First-principles data

compound  space group  theory  result
K3CuF6  P21/c  r²SCAN  net magnetic moment 0.0 μB per atom
Ruddlesden-Popper Sr3Fe2O6  I4/mmm  r2SCAN+U  field gradient Vzz (Fe) 3.77 ×10²¹ V/m²; field gradient's asymmetry (Fe) 0.00
K2SnO3  Pnma  r2SCAN shifted to the HSE06 gap  onset of direct absorption at 1 per μm 4.08 eV; calculated onset above band gap 0.15 eV; onset of direct absorption at 10 per μm 4.90 eV; direct absorption at 589 nm 0.00 per μm; efficiency of an ideal solar cell 0.5 μm thick by direct absorption 0.0 %
LaRhAuSn2  P4/nmm  r²SCAN  interband ε2 (0.5 eV) 53; interband ε2 (0.75 eV) 36; interband ε2 (1 eV) 29; interband ε2 (1.25 eV) 19; interband ε2 (1.5 eV) 16; interband ε2 (2 eV) 13
CaLaRhCu  Amm2  r²SCAN  absorption of a small sphere in water (400 to 700 nm) 17 μm²/μm³; absorption of a small sphere in water (700 to 1350 nm) 6.1 μm²/μm³
AgAu2Zn3  Cmmm  r²SCAN  plasma frequency 8.08 eV; rms Fermi velocity 13.3 ×10⁵ m/s; resistivity times mean free path 10.5 ×10⁻¹⁶ Ω m²; lowest plasma frequency 7.49 eV; highest plasma frequency 8.62 eV; resistivity times mean free path along best axis 9.45 ×10⁻¹⁶ Ω m²
Ba2ZnIn7  P-4m2  r²SCAN  unscreened plasma energy of free electrons 3.94 eV; least unscreened plasma energy over polarisations 2.57 eV; lowest plasmon 10.51 eV; plasmonic quality −ε1/ε2 at 633 nm 0.04; sunlight absorbed by an opaque piece 38 %; daylight through a 10 nm film 17 %
Zr3Au4Ga2  C2/m  r²SCAN  states at the Fermi level per eV per atom of its element (Zr 4d) 0.70; states at the Fermi level per eV per atom of its element (Au 5d) 0.10; states at the Fermi level per eV per atom of its element (Ga 4s) 0.026; states at the Fermi level per eV per atom of its element (Ga 4p) 0.31
Ag2SiTe2Se  Cmc21  r2SCAN+rVV10  band centre from the valence band top (filled shells, Te 5p) -2.74 eV; electrons per atom (filled shells, Se 4p) 4.5; band centre from the valence band top (filled shells, Se 4p) -4.11 eV
La6InBi  P4/mmm  r²SCAN  field gradient Vzz (In) -2.00 ×10²¹ V/m²; field gradient's asymmetry (In) 0.00; quadrupole coupling size (In) 37.3 MHz; highest NQR line (In) 6.22 MHz; field gradient Vzz (Bi) -2.41 ×10²¹ V/m²; field gradient's asymmetry (Bi) 0.00
C14H10N6S4Zn  P21212  r2SCAN+rVV10  formation energy 0.0 eV per atom
CsKBr2F2  I4mm  r²SCAN  r2SCAN gap without the coupling 2.54 eV